MgSO4 (magnesium sulphate) (space group Pmn21) was studied in HSE06, where its calculated band gap equals 7.91 eV.
Within HISS, BaNiO3 (space group P63mc) (+1.5% uniaxial strain along [11-20]) is found to have a calculated band gap of 3.74 eV.